{"formula": "VMoRh10", "sg": "Imm2", "xc": "PBEsol", "D_calc [g/cc]": 12.02, "average nearest-neighbor distance [Å]": 2.640, "unit-cell edge length a [Å]": 8.095, "cell length b [Å]": 8.582, "cell length c [Å]": 4.675, "average distance from the Mo site to its 12 nearest neighbors [Å]": 2.684}
{"formula": "Ru2Si", "sg": "Fm-3m", "experiment": "Ru2Si (Pnma): density = 9.749 g/cm³ (X-ray)", "xc": "r²SCAN", "D_calc [g/cc]": 8.742, "average nearest-neighbor distance [Å]": 2.422, "unit-cell edge length a [Å]": 5.593, "average distance from the Ru site to its 10 nearest neighbors [Å]": 2.646}
{"formula": "cubic Rb2HgF6", "sg": "Fm-3m", "case": "ε_[001] = -0.8%, uniaxial", "xc": "r²SCAN", "D_calc [g/cc]": 5.044, "average nearest-neighbor distance [Å]": 2.302, "shortest Hg–neighbor distance in the first coordination shell [Å]": 2.076, "d_max from Hg to its first coordination shell [Å]": 2.102, "strain averaged over the two transverse directions [%]": 0.460}
{"formula": "monoclinic CuNiO2", "sg": "C2/c", "xc": "r²SCAN", "D_calc [g/cc]": 6.260, "average nearest-neighbor distance [Å]": 1.850, "unit-cell edge length a [Å]": 11.63, "cell length b [Å]": 2.938, "cell length c [Å]": 5.091, "conventional unit cell angle β [degrees]": 109.8}
{"formula": "monoclinic AlPSe", "sg": "P2_1/m", "xc": "r2SCAN+D3(BJ)", "D_calc [g/cc]": 3.035, "average nearest-neighbor distance [Å]": 2.348, "unit-cell edge length a [Å]": 6.409, "cell length b [Å]": 3.579, "cell length c [Å]": 6.950, "conventional unit cell angle β [degrees]": 110.0}
{"formula": "tetragonal Sc2MnRuCo4C2", "sg": "I4/mmm", "xc": "r²SCAN", "D_calc [g/cc]": 7.112, "average nearest-neighbor distance [Å]": 2.102, "unit-cell edge length a [Å]": 5.476, "cell length c [Å]": 7.874, "average distance from the Mn site to its 2 nearest neighbors [Å]": 1.928}
{"formula": "tetragonal NiZn3", "sg": "I4/mmm", "xc": "r²SCAN", "D_calc [g/cc]": 8.387, "average nearest-neighbor distance [Å]": 2.554, "unit-cell edge length a [Å]": 3.611, "cell length c [Å]": 7.738, "average distance from the Zn site to its 12 nearest neighbors [Å]": 2.615}
{"formula": "Ba2Cu2BiSb", "sg": "P-4m2", "xc": "r²SCAN", "D_calc [g/cc]": 6.742, "average nearest-neighbor distance [Å]": 3.068, "unit-cell edge length a [Å]": 5.034, "cell length c [Å]": 14.24, "average distance from the Ba site to its 4 nearest neighbors [Å]": 3.083}